{"compound": "amorphous InGaZnO4 with 6.9 OH per nm²", "system": "band of the bend of OH bonded to two Zn (mixed with the bend of OH bonded to Ga and In; the lower in wavenumber of 2 such; one mode per cell) at the reacting site after the step O-H* + AlMe3 → O-AlMe2* + CH4, 1.2 nm² cell", "method": "PBEsol", "remark": "such values missed their lab check in r2SCAN+rVV10; one small patch, and a learned potential made the glass; the product may have lower forms", "harmonic wavenumber [cm-1]": 831}
{"compound": "bare MgO(100)", "system": "band of the antisymmetric C-H stretch of CH3 bonded to Si (4 modes per cell) at the reacting site after the step SiMe3(NMe2) → SiMe3* + NMe2*, 1.4 nm² cell", "method": "rev-vdW-DF2", "remark": "such values missed their lab check in r2SCAN+rVV10; the product may have lower forms", "harmonic band position averaged over modes with intensities as weights [cm-1]": 3011}
{"compound": "p(2×2) asymmetric-dimer phase of bare Ge(100)", "system": "band of the skeletal bend at N bonded to two C, Ge and Hf (mixed with the skeletal bend at Ge bonded to three Ge and N; rock of CH3 bonded to C; the highest in wavenumber of 3 such; one mode per cell) at the reacting site after the step Hf(NEtMe)4 → Hf(NEtMe)3* + NEtMe*, A_cell = 1.3 nm²", "method": "r²SCAN+rVV10", "remark": "the product may have lower forms", "harmonic wavenumber [cm-1]": 562, "harmonic wavenumber after deuteration (H → D) [cm-1]": 493}
{"compound": "zinc-blende InP", "space_group": "F-43m", "system": "Si on In's site next to a vacancy of P, charge 0, Cs symmetry, local vibrational mode: the 3rd highest of 6", "method": "RPBE at r²SCAN's lattice", "remark": "may lie within the host's longitudinal optical band", "vibrational wavenumber in the harmonic approximation using a cell with 64 sites and a single k point [cm-1]": 347}